Simulation summary

DFT (r2SCAN) predicts that Pt4In3Ga (Fmmm) has a theoretical band gap of 0.00 eV.
MACE-MPA-0 (machine-learned potential) gives Pb2TeO5 (C2/m) a highest zone-centre vibration of the computed cell of 734.8 cm⁻¹.